Calculations on Ga on In's site next to N on O's site in bixbyite In2O3 [Ia-3] (charge +3, C1 symmetry) with RPBE at r²SCAN's lattice yield a nitrogen–oxygen bond distance in the defect center of 1.264 Å.
With hybrid DFT (HSE06), we obtain for Zn on Si's site in zinc-blende SiGe [F-43m] (an ordered alloy, charge 0, spin 1, about C3v symmetry, nucleus: Si with 4 Ge at 2.40 Å, 6.04 Å from the atom with the most spin, mean of 6 alike) (remark: probably depends on the cell's size) a ∫(ρ↑ − ρ↓) dV over the atom's Voronoi cell of 0.015 electrons, a spin-up minus spin-down p occupation in the atom's PAW sphere of 0.006 electrons and an atomic d spin population ρd (PAW sphere) of 0.001 electrons.
With RPBE//rev-vdW-DF2, we obtain for the reaction Mo((CH3)3CN)2(N(CH3)2)2* → Mo((CH3)3CN)2(N(CH3)2)* + N(CH3)2* on Si-terminated tetragonal MoSi2(112) precovered with 4.8 CH3 per nm² (in-plane cell area 1.65 nm²) (remark: the surface itself rearranges; the layer rearranges into a higher form than its reference, and a lower one may exist) a transition-state energy relative to the gas-phase reactant of 5.61 eV.
With rev-vdW-DF2, we obtain for a 6-atom Ti cluster on bare rutile TiO2(110) (lowest form found, unreacted with the surface) (remark: the same calculation in r2SCAN+rVV10 missed its lab check; a larger cell may hold a lower, longer shape; rests on an intact structure that is metastable against reacting with the surface; depends on the slab's thickness) an E/atom above the bulk metal of 0.26 eV and a cluster binding energy per atom with respect to atoms in vacuum (> 0 if bound) of 5.13 eV.
With PBEsol on r²SCAN geometries, we obtain for Ta on Si's site in Ni2Si [Pnma] (remark: not checked against measurements) a dissolution energy of Ta with elemental bulk Ta and Si as reference states of 1.81 eV.
Calculations on O at a vacancy trap on the Ta sublattice of tetragonal tantalum nitride (Ta4N5) [I4/m, tetragonal] (O with 3 Ta and 1 N neighbors, host N shifted to off-lattice positions) with PBEsol on rescaled r²SCAN geometries (remark: not checked against measurements) yield an interstitial O–vacancy binding energy without zero-point correction (positive = attractive) of 1.32 eV and an Eb(O–vacancy) for interstitial O (positive = bound, incl. r²SCAN ZPE) of 1.36 eV.
With RPBE//rev-vdW-DF2, we obtain for adsorbed Al(C2H5)3Cl → adsorbed Al(C2H5)3 + adsorbed Cl on θ-CuAl2(101) with Al/Cu termination (remark: this method puts whole depositions too far uphill) a reaction energy with each species adsorbed separately of -0.14 eV.
With binary-encounter-Bethe (BEB) theory on Hartree-Fock orbitals with an ωB97M-V threshold, we obtain for gaseous AsOF3 (name: trifluorooxoarsenic) (remark: this method missed its lab check) a maximum total electron ionization cross section σ_max of 6.54 Å².
Calculations on the HfSSe/HfSe2 heterobilayer (HfSSe on top, ordered S-Hf-Se from the bottom) under interlayer sliding from AbC AbC to AbC BcA stacking (atomic planes listed from the bottom, A/B/C for anions, layers strained to share one in-plane unit cell) with r²SCAN+rVV10 (remark: not checked against measurements) yield a lattice constant of 3.716 Å, an in-plane biaxial strain of the HfSe2 layer of -0.85 %, a biaxial strain of the HfSSe (S-Hf-Se from the bottom) layer of 0.81 %, a magnitude of the electrostatic potential drop across a lone HfSSe layer on this lattice of 0.069 V, a change in the electrostatic potential step (top vacuum minus bottom vacuum) of -48.9 mV and a 2D switchable OOP polarization (half the absolute change in dipole moment per area) of 0.217 pC/m.
With r²SCAN on HSE06 geometries, we obtain for a F substitutional on O next to a C substitutional on O (FO–CO) in sapphire (Al2O3) (charge +1, spin 1, about C1 symmetry, nucleus: Al with 5 O at 1.82 to 2.09 Å and 1 C at 2.10 Å, 2.1 Å from the atom with the most spin) (remark: the ground state is unsure) a ∫(ρ↑ − ρ↓) dV over the atom's Voronoi cell of 0.049 electrons.
With RPBE//rev-vdW-DF2, we obtain for the surface reaction Rh(CH2CHCH2)(CO)2(ads) → Rh(CO)2(ads) + CH2CHCH2(ads) on CO-covered Rh(211) (7.5 CO per nm²) (in-plane cell area 1.07 nm²) (remark: the layer rearranges into a higher form than its reference, and a lower one may exist) a transition-state energy relative to the gas-phase reactant of 1.58 eV.
With PBEsol on r²SCAN+rVV10 geometries, we obtain for a shorted capacitor of polar (Pca21) Hf0.5Zr0.5O2 (001) between Ti-ended TiN(111) electrodes (8 cation planes thick, ordered alloy, rock-salt TiN strained to fit the film, abrupt single-domain model, polarization counted from cubic fluorite, polarized from bottom to top, with one added O atom between cation planes 4 and 5 from the bottom, one per 79 Å², neutral cell) (remark: not checked against measurements; the added atom left the layer that it was put in; the film became distorted at an interface) an added-O formation energy with O2 at 0 K as reference, no corrections of -4.35 eV.
With r²SCAN on HSE06 geometries, we obtain for a N-site vacancy next to a C substitutional on B (VN–CB) in cubic BN [F-43m, cubic] (defect charge +1, electron spin 1/2, point symmetry close to C_3v) a total spin population on the B atoms of 0.32 electrons, a total spin population on the C atoms of 0.56 electrons and a total spin population on the N atoms of 0.12 electrons.
Calculations on a surface Zn atom (bonded to F, and to C of the adsorbate; 0.4 Å above the adsorbate-free surface's top heavy atom) beside reacted GaMe3 (split into C2H6Ga (on F and O) and CH3 (on Zn)) on fluorinated ZnO(10-10) (wurtzite) with F at 11.9 per nm² (surface coverage 0.75 nm⁻²) with PBEsol ΔSCF on r²SCAN+rVV10 geometries (remark: its lab check passed, but had no case like this; the surface is metastable, as it has a lower form; other products may be lower) yield a Zn 2p3/2 core-level shift with respect to the substrate line of 1.34 eV.
With HSE06//r²SCAN+rVV10, we obtain for partially Br-exchanged AlN(10-10) (2.2 NH2 per nm² replaced by Br), originally with one NH2 on each top Al and one H on each top N (surface area of 0.93 nm² per cell) a highest occupied energy level in the top half of the slab with respect to vacuum of -6.61 eV and a LUMO energy of the top half of the slab with respect to the vacuum level of -1.46 eV.
Calculations on the reaction Al(CH3)2Cl* → Al(CH3)Cl* + CH3* on Al-terminated γ-TiAl(110) precovered with 8.8 CH3 per nm² (in-plane cell area 1.37 nm²) with harmonic transition-state theory on optB88-vdW//rev-vdW-DF2 (remark: the same calculation in rev-vdW-DF2 missed its lab check on clean surfaces' barriers; the layer has a lower arrangement that the search missed; the barrier may be too high, as the path starts above the reactants' lowest state; the saddle has no imaginary mode on a rigid slab; the surface itself rearranges; counts from the reactant's rearranged layer; the top may be too high, as its layer is in a higher form than the reactant's; the search may have missed a lower arrangement of the layer; may include a further rebuilding of the surface; the layer is metastable; any barrier to entering the layer is left out; DFT didn't follow the whole path; may be too fast, as any rise to the separated fragments isn't counted) yield a log10 of the reactive sticking probability at 300 °C, assuming no blocking by the layer of -9.0.